formula  symmetry  case  theory  surface energy per unit area [J/m^2]
MgGeO3  R3c  (10-10) surface  DFT (r2SCAN)  1.58